compound; symmetry; functional; density of states within about 0.2 eV of the Fermi level [states/eV per atom]; Drude plasma energy (mean over directions) [eV]; Drude plasma energy (in the basal plane) [eV]; Drude plasma energy (along c) [eV]; resistivity times mean free path, ρλ (mean over directions) [10⁻¹⁶ Ω m²]; resistivity times mean free path, ρλ (in the basal plane) [10⁻¹⁶ Ω m²]
trigonal Hf2TiN3; P-3m1, #164; r2SCAN meta-GGA; 0.336; 7.197; 7.301; 6.983; 7.938; 7.380